DFT results

According to r2SCAN, Fe2RuScC [P4/mmm] (remark: doubtful) has a near-Fermi-level density of states (DOS, window half-width ≈ 0.4 eV) of 0.657 states/eV per atom.

At the PBEsol level, a neutral N vacancy (site 3 of 4) in V2W3CN4 [P3m1] (40-atom cell) shows a near-Fermi-level density of states (DOS, window half-width ≈ 0.4 eV) of 0.275 states/eV per atom.

At the r2SCAN+rVV10 level, NiPtGe2 [P21/m] shows a near-Fermi-level density of states (DOS, window half-width ≈ 0.4 eV) of 0.328 states/eV per atom.

According to optB88-vdW, the Pt_Al defect in AlB2 (aluminium diboride) [P6/mmm] (1 out of 24) has a near-Fermi-level density of states (DOS, window half-width ≈ 0.4 eV) of 0.133 states/eV per atom.

At the WC level, Ga3Pt2La2Ge3 [C2] shows a near-Fermi-level density of states (DOS, window half-width ≈ 0.4 eV) of 0.305 states/eV per atom.

At the HSE12s level, the neutral Al_Co defect in Al4CoTi [Amm2] (36-atom supercell) shows a near-Fermi-level density of states (DOS, window half-width ≈ 0.4 eV) of 0.376 states/eV per atom.

At the r2SCAN level, the Fe_Al defect in β1-AlCu3 (1 out of 8) shows a near-Fermi-level density of states (DOS, window half-width ≈ 0.4 eV) of 0.321 states/eV per atom, a spin polarisation near the Fermi level of -19.50 %, a total magnetic moment per cell of 3.018 Bohr magnetons and a maximum site-projected spin moment of 3.089 Bohr magnetons.

At the BEEF-vdW level, strontium hexaferrite (SrM) shows a near-Fermi-level density of states (DOS, window half-width ≈ 0.4 eV) of 0.892 states/eV per atom, a spin polarisation near the Fermi level of -58.78 % and a maximum site-projected spin moment of 3.555 Bohr magnetons.